rev-vdW-DF2 predicts that the reaction MoCp(CO)2(NO)* → Mo(CO)2(NO)* + (Cp)* on Mo(110) precovered with 1.1 (Cp) per nm² (1.75 nm² cell) (remark: DFT didn't follow the whole path) has a transition-state Mo–C bond length for the bond being broken of 2.45 Å, an imaginary frequency of the transition state (magnitude, rigid slab) of 90 cm⁻¹, a total net Bader charge of the adsorbed species in the TS geometry of -3.15 e and a zero-point energy contribution to the forward activation barrier of -0.14 eV.